First-principles data

PBE0-D3(BJ)//ωB97X-D3(BJ) run on oxidative addition reaction PtCl2(CO) + PH3 → PtH(PH2)Cl2(CO) in the gas phase (remark: the same calculation in ωB97M-V missed its lab check on transition metals' reaction enthalpies; a species has a lower, rearranged form; the bond is only partly broken in the product) finished: molar reaction enthalpy Δ_rH at T = 298 K = -92.0 kJ mol⁻¹
PBE0-D3(BJ)//ωB97X-D3(BJ) run on gas-phase dissociative ionization e⁻ + AsMe2(OiPr) → AsMe2⁺ + OiPr + 2 e⁻ (remark: not checked against measurements) finished: E_th (thermochemical, 0 K) = 10.83 eV
HSE06 on r²SCAN geometries run on crystalline InP (F-43m) containing 6.25 Hg_In impurities per hundred In sites (1.2×10²¹ cm⁻³), non-SOC calculation, ordered array of charge-neutral dopants, undoped r2SCAN+rVV10 cell parameters (remark: not checked against measurements) finished: VBM position above E_F in the charged, jellium-compensated undoped cell with the same hole count = 0.289 eV
r2SCAN run on cubic yttrium sesquioxide in Ia-3, complex of a missing yttrium atom and scandium substituting for yttrium, at the global minimum of its migration energy profile (remark: a rival form or path lies close; an unsure charge correction; not checked against measurements) finished: ΔV_rel (q = -3, E_F = E_V) = 5.6 Å³, relaxation volume in charge state -3 with the Fermi level at the conduction band minimum = -7.4 Å³